According to HSE06 (partly with r2SCAN force constants) + T-matrix and Boltzmann transport, carbon-site indium (In$_{C}$) in 4H-silicon carbide (P6$_3$mc) (hexagonal C position in the 4H lattice, charge q = +2, 3 unpaired e⁻, free-carrier scattering omitted, defects at 1E20/cm3) (remark: the same calculation in r2SCAN missed its lab check on dopants that give free carriers; the defect's scattering is probably a little low; leaves out scattering by the defect's spin or reorientation; from a small supercell, whose images affect the defect strongly) has a κ$_L$ (⊥ c, 300 K) of 152 W/(m·K) and a κ$_L$ ∥ c at room temperature of 138 W/(m·K).